Simulation summary

PBEsol on r²SCAN geometries run on initially bare Si(100), with buckled dimers (p(2×2)), then modified (added HCl: 5.1 per nm²), recoil ejection of SiHCl from the surface, kick along the outward normal to the group SiHCl as a whole, which has 2 Si-Si bonds to the surface and whose Si lies 1.93 Å below the highest atom, 1.18 nm² cell at 0 K (remark: the same calculation in r2SCAN missed its lab check on differences between elements' cohesive energies) finished: unrelaxed removal energy of neutral SiHCl (all atoms fixed) = 4.30 eV
RPBE on r²SCAN geometries run on tungsten (110) (clean starting surface, added oxygen coverage 7.1 nm⁻²), recoil ejection of O from the surface, O knocked outward at 0° to the surface normal, no atom higher, 3 O-W bonds to the substrate, 0.85 nm² supercell at 0 K (remark: the same calculation in r2SCAN missed its lab check on differences between elements' cohesive energies) finished: energy cost of removing a neutral oxygen atom with all atomic positions fixed = 6.82 eV
PBEsol on r²SCAN geometries run on bare rutile SnO2(110), recoil ejection of O from the surface, O knocked outward at 0° to the surface normal, no atom higher, 2 O-Sn bonds to the substrate, 1.29 nm² supercell at 0 K (remark: not checked against measurements; not converged with the k-mesh) finished: energy cost of removing a neutral oxygen atom with all atomic positions fixed = 5.63 eV
DFT-r2SCAN run on fluorinated α-Al2O3(1-102), with 8.2 terminal F and 8.2 bridging F per nm², recoil ejection of F from the surface, momentum imparted along the outward normal to F lying 0.01 Å below the uppermost atom and held to the surface by 1 F-Al bond, 1.22 nm² surface cell at 0 K (remark: not checked against measurements) finished: energy cost of removing a neutral fluorine atom with all atomic positions fixed = 7.00 eV
r²SCAN+rVV10 on r²SCAN geometries run on copper (111) (clean starting surface, added fluorine coverage 1.5 nm⁻²), recoil ejection of Cu from the surface, kick along the outward normal to the Cu atom, which has 9 Cu-Cu and 1 Cu-F bonds to the surface and lies 1.40 Å below the highest atom, 0.66 nm² cell at 0 K (remark: the same calculation in r2SCAN missed its lab check on differences between elements' cohesive energies) finished: energy cost of removing a neutral copper atom with all atomic positions fixed = 4.86 eV
DFT-r2SCAN run on Si0.5Ge0.5(100)-(2×1), with one H on each dimer atom, recoil ejection of SiH from the surface, kick 25° from the outward normal at a random open azimuth to the group SiH as a whole, which has 3 Si-Ge bonds to the surface and whose Si lies 1.47 Å below the highest atom, 1.22 nm² cell at 0 K (remark: not checked against measurements) finished: unrelaxed removal energy of neutral SiH (all atoms fixed) = 6.52 eV
PBEsol on r²SCAN geometries run on bare α-MoO3(010), recoil ejection of O from the surface, outermost O atom with 1 O-Mo bond to the surface, recoil along the outward surface normal, 1.29 nm² cell, 0 K (remark: not checked against measurements; may be a few % off, from the pseudopotentials) finished: energy cost of removing a neutral oxygen atom with all atomic positions fixed = 7.63 eV
PBEsol on r²SCAN geometries run on dimerized Ge(100) (2×1) with a single Cl chemisorbed on every dimer atom, recoil ejection of Cl from the surface, outermost Cl atom with 1 Cl-Ge bond to the surface, recoil along the outward surface normal, 1.28 nm² cell, 0 K (remark: the same calculation in r2SCAN missed its lab check on differences between elements' cohesive energies) finished: energy cost of removing a neutral chlorine atom with all atomic positions fixed = 3.77 eV
HSE06 on r²SCAN geometries run on β-Si3N4(0001) with 6.0 NH2 and 6.0 NH per nm², then modified (added HCl: 0.7 per nm²), recoil ejection of Cl from the surface, kick along the outward normal to the Cl atom, which has no covalent bonds to the surface and is outermost, 1.50 nm² cell at 0 K (remark: not checked against measurements; it's an ion on the surface but leaves neutral, so this includes moving an electron) finished: energy cost of removing a neutral chlorine atom with all atomic positions fixed = 5.41 eV
r²SCAN+rVV10 on r²SCAN geometries run on α-quartz SiO2(0001) with 9.7 F per nm², recoil ejection of O from the surface, O recoil perpendicular to and away from the surface, site 1.87 Å below the outermost atom, 2 O–Si surface bonds, cell area 1.44 nm², 0 K (remark: not checked against measurements) finished: energy cost of removing a neutral oxygen atom with all atomic positions fixed = 9.58 eV
r²SCAN+rVV10 on r²SCAN geometries run on monolayer of MoS2, then modified (added O: 0.7 per nm²), recoil ejection of O from the surface, outermost O atom with 1 O-S bond to the surface, recoil along the outward surface normal, 1.40 nm² cell, 0 K (remark: not checked against measurements) finished: energy cost of removing a neutral oxygen atom with all atomic positions fixed = 3.43 eV
RPBE on r²SCAN geometries run on initially bare TiN(100), then modified (N replaced by O: 2.8 per nm²), recoil ejection of O from the surface, O recoil perpendicular to and away from the surface, site 0.14 Å below the outermost atom, 5 O–Ti surface bonds, cell area 0.71 nm², 0 K (remark: not checked against measurements) finished: energy cost of removing a neutral oxygen atom with all atomic positions fixed = 7.38 eV
r²SCAN+rVV10 on r²SCAN geometries run on fluorinated MgO(111), with 13.1 bridging F per nm², recoil ejection of F from the surface, F knocked outward at 0° to the surface normal, no atom higher, 3 F-Mg bonds to the substrate, 0.91 nm² supercell at 0 K (remark: not checked against measurements) finished: energy cost of removing a neutral fluorine atom with all atomic positions fixed = 8.05 eV
PBEsol on r²SCAN geometries run on clean Al(111) surface, recoil ejection of Al from the surface, kick 50° from the outward normal at a random open azimuth to the Al atom, which has 9 Al-Al bonds to the surface and is outermost, 0.83 nm² cell at 0 K (remark: the same calculation in r2SCAN missed its lab check on differences between elements' cohesive energies) finished: energy cost of removing a neutral aluminum atom with all atomic positions fixed = 4.41 eV
HSE06 on r²SCAN geometries run on fluorinated monoclinic HfO2(001), with 7.6 bridging F per nm², recoil ejection of Hf from the surface, kick along the outward normal to the Hf atom, which has 4 Hf-O and 2 Hf-F bonds to the surface and lies 1.13 Å below the highest atom, 1.06 nm² cell at 0 K (remark: not checked against measurements) finished: energy cost of removing a neutral hafnium atom with all atomic positions fixed = 25.63 eV
PBEsol on r²SCAN geometries run on hydroxylated monoclinic ZrO2(-111), with 4.5 bridging OH per nm², recoil ejection of OH from the surface, OH recoiling as a unit along the outward normal, bound to the surface by 2 O–Zr bonds, its O initially 0.39 Å below the uppermost atom, 1.33 nm² supercell at 0 K (remark: not checked against measurements) finished: unrelaxed removal energy of neutral OH (all atoms fixed) = 5.89 eV
PBEsol on r²SCAN geometries run on bare ZrN(100), recoil ejection of N from the surface, kick along the outward normal to the N atom, which has 5 N-Zr bonds to the surface and is outermost, 0.84 nm² cell at 0 K (remark: not checked against measurements) finished: energy cost of removing a neutral nitrogen atom with all atomic positions fixed = 9.02 eV
r²SCAN+rVV10 on r²SCAN geometries run on AlN(101̄0) surface without adsorbates, recoil ejection of N from the surface, N knocked outward at 0° to the surface normal, no atom higher, 3 N-Al bonds to the substrate, 0.93 nm² supercell at 0 K (remark: not checked against measurements) finished: energy cost of removing a neutral nitrogen atom with all atomic positions fixed = 9.05 eV
HSE06 on r²SCAN geometries run on monolayer WS₂, recoil ejection of S from the surface, S knocked outward at 0° to the surface normal, no atom higher, 3 S-W bonds to the substrate, 1.39 nm² supercell at 0 K (remark: not checked against measurements) finished: energy cost of removing a neutral sulfur atom with all atomic positions fixed = 6.37 eV